DFT results

crystal  system  functional  remark  nuclear quadrupole coupling constant C_Q of ⁶⁷Zn [MHz]
InGaZnO4 in the amorphous state  Zn atom (bonded to 4 O; 3.28 Å from the defect) at interstitial H (charge -1; as H on metal; nearest metals In at 1.9 Å, In at 2.0 Å, Zn at 3.3 Å, Zn at 3.3 Å and Ga at 3.3 Å)  LAK on r²SCAN geometries  such values missed their lab check; a learned potential made the glass; usually not the lowest form at this charge; the sign means little, as η is near 1  -8.9